First-principles data

| Compound | Space group | Case | Theory | Remark | BTE-calculated LTC along the b axis at 300 K using a machine-learning force field (MLFF) [W/mK] | c-axis phonon thermal conductivity κ_ph at T = 300 K (Boltzmann transport equation, MLFF) [W/mK] |
|---|---|---|---|---|---|---|
| La₅B₂N₆ | C2/m | temperature: 300 | Boltzmann equation in PET-MAD, on a structure that the potential relaxed and DFT didn't | without scattering by electrons; metallic, and in good metals electrons carry most of the heat; the lattice part leaves out scattering by electrons, so may be too high | 6.10 | 5.51 |